Task: estimate the r²SCAN+rVV10 result for rhombohedral ordered Sr2PI0.5Br0.5 in R-3m.
Answer: electron mass (in the ab plane) 0.44 m_e and electron mass (along c) 0.46 m_e

Q: What does r²SCAN+rVV10 give for hexagonal RbCdP (rubidium cadmium phosphide) in P-6m2?
A: The electron mass (in the ab plane) is 0.065 m_e and the electron mass (along c) is 0.34 m_e.

Q: What does r²SCAN+rVV10 give for tetragonal CdK2Br2F2 in I4/mmm?
A: The electron mass (in the ab plane) is 0.52 m_e and the electron mass (along c) is 0.36 m_e.

Q: What does DFT-r2SCAN give for triclinic GaPO3S in P1?
A: The electron mass (at 20° from the normal to the ab plane) is 0.46 m_e, the electron mass (along a) is 0.49 m_e and the electron mass (at 19° from [01−1]) is 0.63 m_e.

Q: What does DFT-r2SCAN give for α-AlKH4?
A: The electron mass (along b) is 0.66 m_e, the electron mass (along c) is 0.67 m_e and the electron mass (along a) is 1.1 m_e.

Task: estimate the r²SCAN+rVV10 result for hexagonal Fr2NaAs (francium sodium arsenide) in P63/mmc.
Answer: electron mass (in the ab plane) 0.096 m_e and electron mass (along c) 0.17 m_e

Q: What does r²SCAN+rVV10 give for tetragonal Tl2MnSiPo4 in I-42m?
A: The electron mass (in the ab plane) is 0.24 m_e and the electron mass (along c) is 1.1 m_e.

Task: estimate the r²SCAN+rVV10 result for orthorhombic Tl3PbI5 (thallium lead iodide) in P212121.
Answer: electron mass (along b) 0.55 m_e, electron mass (along a) 0.83 m_e and electron mass (along c) 1.2 m_e

Task: estimate the DFT-r2SCAN result for Rb2In2B2P4O16(OH)2 in P-1.
Answer: electron mass (at 19° from [1−11]) 0.51 m_e, electron mass (at 29° from [11−1]) 0.62 m_e and electron mass (at 15° from [011]) 0.77 m_e

Q: What does r²SCAN+rVV10 give for monoclinic Cs3TlSe3 (cesium thallium selenide) in C2/m?
A: The electron mass (at 21° from the normal to the ab plane) is 0.30 m_e, the electron mass (along b) is 0.33 m_e and the electron mass (at 15° from [10−1]) is 0.76 m_e.

Task: estimate the r²SCAN+rVV10 result for orthorhombic C3H5N3O5Sr in Ima2.
Answer: electron mass (along c) 3.0 m_e and electron mass (along b) 49 m_e

Q: What does r²SCAN+rVV10 give for rhombohedral PaOSCl in R3m?
A: The electron mass (in the ab plane) is 4.5 m_e.

Q: What does DFT-r2SCAN give for Gd3CuSiS7 in P63?
A: The electron mass (in the ab plane) is 1.4 m_e and the electron mass (along c) is 0.98 m_e.

Q: What does DFT-r2SCAN give for monoclinic Ca3Si4P6 in P21/m?
A: The electron mass (at 4° from a) is 0.33 m_e, the electron mass (along b) is 0.56 m_e and the electron mass (at 4° from the normal to the ab plane) is 1.7 m_e.

Q: What does r²SCAN+rVV10 give for Cs2LiAsS4 in Fddd?
A: The electron mass (along b) is 0.78 m_e, the electron mass (along a) is 1.3 m_e and the electron mass (along c) is 1.5 m_e.

Task: estimate the DFT-r2SCAN result for BaPt2S4 in P21/m.
Answer: electron mass (at 2° from the normal to the bc plane) 0.50 m_e, electron mass (at 2° from c) 1.5 m_e and electron mass (along b) 3.0 m_e

Task: estimate the r²SCAN+rVV10 result for rhombohedral Na2YGaCl6 (sodium yttrium gallium chloride) in R3.
Answer: electron mass (in the ab plane) 2.6 m_e and electron mass (along c) 3.3 m_e

Q: What does DFT-r2SCAN give for orthorhombic YSF in Pnma?
A: The electron mass (along c) is 1.1 m_e, the electron mass (along b) is 1.9 m_e and the electron mass (along a) is 26 m_e.

Task: estimate the DFT-r2SCAN result for tetragonal EuClF in P4/nmm.
Answer: electron mass (in the ab plane) 0.55 m_e and electron mass (along c) 1.1 m_e

Task: estimate the DFT-r2SCAN result for monoclinic RbRh5S8 (rubidium rhodium sulfide) in C2/m.
Answer: electron mass (at 23° from [101]) 1.2 m_e and electron mass (along b) 1.7 m_e

Q: What does r²SCAN+rVV10 give for orthorhombic ordered K0.25Na0.75Cl in Cmmm?
A: The electron mass (along a) is 0.42 m_e, the electron mass (along c) is 0.43 m_e and the electron mass (along b) is 0.43 m_e.

Task: estimate the r²SCAN+rVV10 result for monoclinic C5H6N2S in C2/c.
Answer: electron mass (at 21° from [101]) 3.6 m_e, electron mass (along b) 15 m_e and electron mass (at 8° from [10−1]) 32 m_e

Q: What does r²SCAN+U+rVV10 give for tetragonal K3MnBr5 (potassium manganese bromide) in I4/mcm?
A: The electron mass (in the ab plane) is 2.1 m_e and the electron mass (along c) is 1.9 m_e.

Q: What does r²SCAN+rVV10 give for MnN2O2 in P21/m?
A: The electron mass (along b) is 4.5 m_e and the electron mass (along a) is 15 m_e.